formula, symmetry, case, functional, mean lateral strain ε_lat [%]
TiSiC₂, P6₃mc, under uniaxial strain of -0.75% in the [112̄0] direction, r²SCAN, 0.168
Fe₂NiB, I4̄, under uniaxial strain of +0.5% in the [001] direction, r²SCAN, -0.125
Ru₂NiAl₂, I4mm, under uniaxial strain of +1.2% in the [001] direction, r²SCAN, -0.436
GeSi₈C, R3m, under uniaxial strain of -1.5% in the [112̄0] direction, r²SCAN, 0.338
FeCuGa₂, P4/mmm, under uniaxial strain of -2.4% in the [001] direction, PBEsol, 1.013
Sc₂Ru₃Co, R3̄m, under uniaxial strain of -1% in the [0001] direction, PBEsol, 0.274
La2Al2Pb3Ge, P3m1, -0.8% uniaxial strain along [11-20], PBEsol, 0.334
alpha-B, R-3m, +1.6% uniaxial strain along [11-20], HSE06, -0.237
Y₄Zn₃Ga, R3̄m, under uniaxial strain of +2.4% in the [11̄00] direction, r²SCAN, -0.548
SrCaAu2Ga2, P-3m1, -1% uniaxial strain along [0001], r²SCAN, 0.247
Hf4NbS8Te2, P3m1, +1% uniaxial strain along [11-20], r2SCAN+rVV10, -0.193
Mg₃TiRh₄, P4/mmm, under uniaxial strain of +3.6% in the [001] direction, r²SCAN, -1.022
Sr₂SnO₄ (strontium orthostannate), P4₂/ncm, under uniaxial strain of -0.5% in the [001] direction, HSE06, 0.178
CrNi₆Sb, P4/mmm, under uniaxial strain of -0.8% in the [110] direction, PBEsol, 0.244
Hf₃Ti₂Se₉Te, P3m1, under uniaxial strain of -3% in the [112̄0] direction, r2SCAN+D3(BJ), 0.578
Cs₄K₂SbP, P6̄m2, under uniaxial strain of +2% in the [0001] direction, HSE06, -0.429
Hf₂Pt₂Co₂ZnGa, P4̄m2, under uniaxial strain of +1.5% in the [110] direction, PBEsol, -0.901
Au₇Ni₂, P3̄1m, under uniaxial strain of -1.5% in the [11̄00] direction, r²SCAN, 0.628
Ba3FeSn2O9, P-3m1, +1.6% uniaxial strain along [11-20], r²SCAN, -0.393
Ag₃NO₃Se, R3c, under uniaxial strain of +1.5% in the [11̄00] direction, r²SCAN, -0.618
LiNbO3-type magnesium metatitanate, -, under uniaxial strain of +2.25% in the [11̄00] direction, HSE06, -0.616
Sn₄GeS₄Se₆, P3m1, under uniaxial strain of +1.2% in the [0001] direction, HSE06+D3, -0.036
Ti₃IrCo₂, P3̄m1, under uniaxial strain of +2% in the [11̄00] direction, PBEsol, -0.694
Y₂ScAlO₆, R3̄, under uniaxial strain of -0.8% in the [0001] direction, PBEsol, 0.106
1T-PdSe2, P-3m1, +2.4% uniaxial strain along [0001], r²SCAN, -0.360
MnFe4Al3, P4/mmm, -1% uniaxial strain along [001], PBEsol, 0.312
NbW₃Se₇Te, P3m1, under uniaxial strain of +1.5% in the [11̄00] direction, r2SCAN+D3(BJ), -0.353
SnPb₄Se₅, R3̄m, under uniaxial strain of +1.2% in the [11̄00] direction, r²SCAN, -0.366
EuHCl, P4/nmm, +0.5% uniaxial strain along [110], PBEsol, -0.137
Ir₂Rh₃Ag, P3m1, under uniaxial strain of -0.75% in the [0001] direction, r²SCAN, 0.217
LaAlS3, R-3c, -1.5% uniaxial strain along [1-100], HSE06, 0.779
Sr₆AgIn, I4/mmm, under uniaxial strain of -0.75% in the [110] direction, r²SCAN, 0.230